At the rev-vdW-DF2 level, Al(CH3)2 on Al/Sc-terminated Al3Sc(111) shows a shortest bond from adsorbate Al to surface Al of 2.70 Å, a shortest bond from adsorbate Al to surface Sc of 2.83 Å, a shortest bond from adsorbate C to surface Sc of 2.72 Å, a longest Al-C bond length within the adsorbate of 2.01 Å and a longest C-H bond length within the adsorbate of 1.11 Å.
According to rev-vdW-DF2, AlH(CH3)2 on Al-terminated θ-CuAl2(001) has a shortest bond from adsorbate Al to surface Al of 2.81 Å, a shortest bond from adsorbate H to surface Al of 1.74 Å, a Al-C bond length within the adsorbate of 1.98 Å and a Al-H bond length within the adsorbate of 1.74 Å.